With r2SCAN, we obtain for a Zn atom (neighbours O at 1.89, 1.90, 2.03 and 2.04 Å; nearest metal In at 2.87 Å; 7.02 Å from the defect) at an O vacancy holding one H (charge 0; as H on metal; the missing O was bonded to 1 In, 1 Ga and 1 Zn; nearest metals In at 2.1 Å, Zn at 2.1 Å, Ga at 3.0 Å, Ga at 3.5 Å and Zn at 3.7 Å) in underdense amorphous InGaZnO4 of density 4.75 g/cm³ (remark: not checked against measurements; a learned potential made the glass; the isotropic part lacks core polarization; this form is never the stable one in HSE06) an a_iso(⁶⁷Zn) of 3.9 MHz, a smallest-magnitude principal value of the ⁶⁷Zn hyperfine tensor of 2.4 MHz, an intermediate-magnitude principal component of the zinc-67 hyperfine interaction of 3.4 MHz and a largest-magnitude principal component of the zinc-67 hyperfine interaction of 5.9 MHz.